Calculations on the (10-10) surface of WCo (R-3m) (6.2 Å film) with r2SCAN+rVV10 (remark: doubtful: it includes the strain energy of another functional's geometry) yield a surface energy per unit area of 3.08 J m⁻².
Calculations on the (110) MgCo5Ga4 surface (P4/mmm) (6.1 Å thick film) with DFT-r2SCAN (remark: doubtful) yield a surface energy per unit area of 1.47 J m⁻².
With MACE-MPA-0 (machine-learned potential), we obtain for the (101) FeIr4Zn surface (P4/mmm) (10.5 Å thick film) (remark: not the ground state) a surface energy per unit area of 2.32 J m⁻².
Calculations on the (111) Mn3Ir surface (Pm-3m) (6.2 Å thick film) with MACE-MPA-0 (machine-learned potential) yield a surface energy per unit area of 2.11 J m⁻².
Calculations on the (110) SrTiF6 surface (Fm-3m) (9.1 Å thick film) with optB88-vdW (remark: doubtful: it includes the strain energy of another functional's geometry) yield a surface energy per unit area of 0.59 J m⁻².
Calculations on the (100) ordered CdSe0.2Te0.8 surface (I-4m2) (9.1 Å thick film) with DFT-r2SCAN yield a surface energy per unit area of 0.27 J m⁻².
With MACE-MPA-0 (machine-learned potential), we obtain for the (100) Sc2Pt2Ga surface (Immm) (8.5 Å thick film) a surface energy per unit area of 1.31 J m⁻².
Calculations on the (100) CaHf2Ir2 surface (I4/mmm) (8.8 Å thick film) with DFT-r2SCAN yield a surface energy per unit area of 1.66 J m⁻².